DFT results

Crystal, Case, Functional, Remark, "Transition-state energy, ETS, with the bare neutral site and NH3 in the gas phase as the energy zero [eV]", Energy change from the isolated neutral site and gaseous NH3 to the final state [eV]
intact Si–O bond close to the SiO2/polar-face GaN interface, "1.3 Å into the amorphous SiO2 from interface 1, the Ga face, (0001), of GaN against SiO2, total charge 0, reaction: Si-O + NH3 → Si-NH2 + H-O", HSE06, one path at one site in one model; not checked against measurements, 2.07, -0.99